Calculations on Fe4Co2PtNi3 (#38) (at 6 GPa) with PBEsol yield a magnetic moment of 1.5 μB/atom. With LDA, we obtain for CoPt2Cu2 (#164) (remark: doubtful) an E_MCA (positive: easy axis, negative: easy plane) of 0.019 meV/atom and a magnetocrystalline anisotropy constant K (K > 0 for an easy axis) of 0.232 MJ/m³. With WC, we obtain for wurtzite magnesium telluride (#186) a second-order elastic constant C33 of 56.09 GPa, a second-order elastic constant C44 of 9.66 GPa, a VRH Poisson's ratio of 0.364, a polycrystalline longitudinal sound velocity of 3.675 km/s, a polycrystalline shear wave velocity of 1.700 km/s and a Debye temperature from elastic constants of 177.1 K. Calculations on Cu4CdHgI8 (Amm2) with GFN1-xTB (tight binding) yield a calculated direct band gap of 2.759 eV. With WC, we obtain for Ni2CuIn5 (#44) (at 16 GPa) a density of states within about 0.2 eV of the Fermi energy of 0.352 states/eV per atom. Calculations on Mo2Cr2C3 (C2/m) with HSE06 yield a calculated energy band gap of 0.0 eV. With PET-MAD-S 1.6 (machine-learned potential), we obtain for ordered Sn0.5Ge1.5Pb3 (#44) a bulk modulus K of 41 GPa. Calculations on Hf2VIn (#123) with SevenNet-l3i5 (machine-learned potential) (remark: doubtful: it relaxed to a cell whose proportions differ from the given one's by over 8%) yield a volume of 20 Å3/atom. With DD-r2SCANH, we obtain for H4Hg2N2BrCl (#25) a calculated direct band gap of 4.575 eV. With PBEsol, we obtain for ordered Cd0.2Hg0.6Mg0.2S (#160) (at 1.5 GPa) a volume of 24 Å3/atom. With PBEsol, we obtain for L12 Cu3Ag (Pm-3m) a volume of 13 Å3/atom. With TASK, we obtain for PuB6 (plutonium hexaboride) (#123) a density of states within about 0.4 eV of the Fermi energy of 0.341 states/eV per atom and a largest local spin magnetic moment μ_spin of 5.411 Bohr magnetons. Calculations on CsRb2ReO4 (P-421m) with vdW-DF2 yield a direction-averaged hole mass mh (harmonic mean) of 4.216 m0. Calculations on Sr2CaRuO6 (I4/m) (-2.4% biaxial strain in the (001) plane) with HSE06 yield a volume of 13 Å3/atom. Calculations on CaCu2Ga (#166) (on the lattice of CaCu2Al) with r2SCAN yield a mean nearest-neighbour distance of 2.563 Å and a mean distance d_avg of the 6 nearest atoms from the Ga site of 2.465 Å. Calculations on V5MnSi2 (#115) with PBEsol yield a calculated energy band gap of 0.0 eV.